compound  space group  system  method  result
Ni4Al3Ge  #146  -  r2SCAN  V/N 12 A^3/atom
Ti4Os5Ge  C2/m  (20-1) surface  r2SCAN  surface energy σ 3.1 J/m2